Calculations on Cu8HgCd15In7BS32 (space group P1) with r²SCANh yield an atomic volume of 22.6 Å³ per atom. With DFT-r2SCAN, we obtain for Gd6LaN10NaZr2 (space group P-6m2, #187) (remark: the magnetic order is undecided) a magnetic moment per atom of 2.10 Bohr magnetons per atom. Calculations on GaPt3Si5 (031) (space group Imm2, #44) with DFT-r2SCAN yield a surface energy γ of 0.93 J/m². Calculations on Sb4Se5Te (space group P2/m, #10) with r²SCAN+rVV10 yield a ΔHf of -0.23 eV atom⁻¹.